rutile tin dioxide in P42/mnm, -0.8% uniaxial deformation along [110] by HISS => calculated energy band gap 4.45 eV [expt.: unstrained SnO2 (P42/mnm): band gap = 3.5 eV (approximate)]